First-principles data

ordered Mg0.4Hg0.2Zn0.4Se [#119] | PET-MAD-S 1.6+D3(BJ) (machine-learned potential) | average volume per atom 25.0 A^3/atom
TeSe2 [#166], +1% biaxial strain in the (0001) plane | CHGNet 0.3.0+D3(BJ) (machine-learned potential) (remark: doubtful: it relaxed to a cell whose proportions differ from the given one's by over 8%) | average volume per atom 26.0 A^3/atom
HfVNi2Ge4 [P4mm] | r²SCAN | average volume per atom 14.8 A^3/atom
HfSnO4 [#65], -2.25% biaxial strain in the (100) plane | BEEF-vdW | average volume per atom 12.3 A^3/atom